Calculated properties

1. AuSnBi (F4̄3m): HSE06 (remark: doubtful) density of electronic states g(E) within roughly 0.2 eV on either side of the Fermi level 0.338 states/eV per atom
2. Zr₂TiSe₃Te₃ (Cm): HSE06+D3(BJ) density of electronic states g(E) within roughly 0.2 eV on either side of the Fermi level 0.096 states/eV per atom